DFT results

r²SCAN+rVV10 run on InGaZnO4 in the amorphous state, reaction In-O + NH3 → In-NH2 + H-O of one molecule with one In-O bond, at one 2.09 Å bond picked for a low transition state, with the attacked In bonded to 5 O, and the leaving O to 1 Zn and 2 In at angles of 93° and 132° to the bond (remark: a learned potential made the glass; other bonds change too; includes a lasting rearrangement of the glass) finished: ZPE correction to the energy of the unreacted molecule next to the bond (relative to the free gas and bare glass) = 0.16 eV, zero-point vibrational energy correction to the reaction energy (isolated molecule and bare glass as reactants) = 0.12 eV